First-principles data

Q: What does r²SCAN, with a core hole give for lithium phosphide (Li3P) [P6/mmm] (element: Li)?
A: The mean EB(Li 1s) with the core hole included is 54.69 eV and the site-to-site spread in Li 1s binding energy (max − min) is 0.45 eV.